amorphous SiO2 with 4.1 OH per nm², Al atom (in C4H10AlO; bonded to O and C, and to 2 O of the surface) of the adsorbed product of the step O-H* + AlMe2(OiPr) → O-AlMe(OiPr)* + CH4, coverage 0.69 per nm²; r2SCAN ΔSCF on r2SCAN+rVV10 geometries (remark: its lab check passed, but had no case like this; one small patch, and a learned potential made the glass; the surface is metastable, as it has a lower form; its calibration, in a metal, may not carry over; the product may have lower forms); EB(Al 2p3/2) (adsorbate-free surface E_vac = 0, calibrated to one experimental line): 79.62 eV
AlN(0001) with 0.75 F per top-layer Al atom, Al atom (bonded to 3 C, and to F of the surface) of intact adsorbed AlMe3, surface coverage 1.00 nm⁻²; HSE06 ΔSCF on r2SCAN+rVV10 geometries (remark: its lab check passed, but had no case like this; the slab has an unscreened polarization field; the slab's own field lowers the top's lines by roughly 0.55 eV against the substrate's; its calibration, in a metal, may not carry over; a bond of the surface opens); EB(Al 2p3/2) (adsorbate-free surface E_vac = 0, calibrated to one experimental line): 80.82 eV